- Fr4Pa3O10 [I4/mmm]: r2SCAN meta-GGA mean atoms-in-molecules (AIM) charge on Fr 0.86 e, mean atoms-in-molecules (AIM) charge on Pa 2.93 e, mean atoms-in-molecules (AIM) charge on O -1.22 e
- La₄Mg₃Co [P4/mmm, #123]: r2SCAN meta-GGA g(EF) 0.76 per eV per atom
- Na₃Cd₂CoO₆ [C2/m, #12]: r2SCAN+U separation of the two highest valence bands in the VBM spin channel 0.00 eV
- HfRuGa₅ [P4/mmm, #123]: r2SCAN meta-GGA formation energy per atom -0.4 eV atom⁻¹
- Mg₆AgIn₂ [C2/m, #12]: r2SCAN meta-GGA shear modulus 19.9 GPa, Young's modulus of elasticity 52.6 GPa, Poisson's ratio σ 0.32, volumetric mass density 4.16 g cm⁻³, bulk modulus under hydrostatic loading 48.2 GPa, AU 0.37
- Rb2K3NaF6 [C2/m]: r2SCAN meta-GGA out-of-plane (⊥ ab) electron effective mass m* 0.52 m₀, electron effective mass me* along the a direction 0.54 m₀, conduction-band effective mass along b 0.54 m₀
- Sc₅Si₂Bi₂ [Cmce, #64]: r2SCAN meta-GGA electron occupation of the 6p subshell per bismuth atom 4.0, EF-referenced center of mass of the occupied Bi 6p partial DOS -2.88 eV
- NbRuTe [R-3m]: r2SCAN+rVV10 optical dielectric constant (real part, 633 nm) 18, optical dielectric constant (imaginary part, 633 nm) 13